Calculated properties

Within binary-encounter-Bethe (BEB) theory on G0W0 levels//ωB97X-D3(BJ), gaseous PCl4 (name: phosphorus tetrachloride) (remark: not checked against measurements) is found to have a total electron-impact ionization cross section Q<sub>ion</sub>(70 eV) of 16.8 Å², a total electron-impact ionization cross section Q<sub>ion</sub>(100 eV) of 16.0 Å², a total electron-impact ionization cross section Q<sub>ion</sub>(200 eV) of 12.3 Å², a total electron-impact ionization cross section Q<sub>ion</sub>(500 eV) of 6.96 Å² and a total electron-impact ionization cross section Q<sub>ion</sub>(1000 eV) of 4.15 Å².
gaseous CrOBr (name: bromooxochromium) was studied in binary-encounter-Bethe (BEB) theory on G0W0 levels//ωB97X-D3(BJ) (remark: not checked against measurements), where its total electron-impact ionization cross section Q<sub>ion</sub>(70 eV) equals 9.15 Å², its total electron-impact ionization cross section Q<sub>ion</sub>(100 eV) equals 9.04 Å², its total electron-impact ionization cross section Q<sub>ion</sub>(200 eV) equals 7.46 Å², its total electron-impact ionization cross section Q<sub>ion</sub>(500 eV) equals 4.57 Å² and its total electron-impact ionization cross section Q<sub>ion</sub>(1000 eV) equals 2.82 Å².
gaseous AsH2(NMe2) (name: (dimethylamino)arsine) was studied in binary-encounter-Bethe (BEB) theory on G0W0 levels//ωB97X-D3(BJ) (remark: not checked against measurements), where its total electron-impact ionization cross section Q<sub>ion</sub>(70 eV) equals 13.4 Å², its total electron-impact ionization cross section Q<sub>ion</sub>(100 eV) equals 12.8 Å², its total electron-impact ionization cross section Q<sub>ion</sub>(200 eV) equals 9.88 Å², its total electron-impact ionization cross section Q<sub>ion</sub>(500 eV) equals 5.67 Å² and its total electron-impact ionization cross section Q<sub>ion</sub>(1000 eV) equals 3.41 Å².
gaseous As(OMe) (name: methoxoarsenic) was studied in binary-encounter-Bethe (BEB) theory on G0W0 levels//ωB97X-D3(BJ) (remark: not checked against measurements), where its total electron-impact ionization cross section Q<sub>ion</sub>(70 eV) equals 8.79 Å², its total electron-impact ionization cross section Q<sub>ion</sub>(100 eV) equals 8.46 Å², its total electron-impact ionization cross section Q<sub>ion</sub>(200 eV) equals 6.63 Å², its total electron-impact ionization cross section Q<sub>ion</sub>(500 eV) equals 3.86 Å² and its total electron-impact ionization cross section Q<sub>ion</sub>(1000 eV) equals 2.33 Å².
Within binary-encounter-Bethe (BEB) theory on G0W0 levels//ωB97X-D3(BJ), gaseous Y(tBu)Cl2 (name: (tert-butyl)dichloroyttrium) (remark: not checked against measurements) is found to have a total electron-impact ionization cross section Q<sub>ion</sub>(70 eV) of 23.6 Å², a total electron-impact ionization cross section Q<sub>ion</sub>(100 eV) of 22.6 Å², a total electron-impact ionization cross section Q<sub>ion</sub>(200 eV) of 17.5 Å², a total electron-impact ionization cross section Q<sub>ion</sub>(500 eV) of 10.0 Å² and a total electron-impact ionization cross section Q<sub>ion</sub>(1000 eV) of 6.03 Å².
gaseous RhF(CO)3 (name: tricarbonylfluororhodium) was studied in binary-encounter-Bethe (BEB) theory on G0W0 levels//ωB97X-D3(BJ) (remark: not checked against measurements), where its total electron-impact ionization cross section Q<sub>ion</sub>(70 eV) equals 15.4 Å², its total electron-impact ionization cross section Q<sub>ion</sub>(100 eV) equals 15.8 Å², its total electron-impact ionization cross section Q<sub>ion</sub>(200 eV) equals 13.7 Å², its total electron-impact ionization cross section Q<sub>ion</sub>(500 eV) equals 8.61 Å² and its total electron-impact ionization cross section Q<sub>ion</sub>(1000 eV) equals 5.38 Å².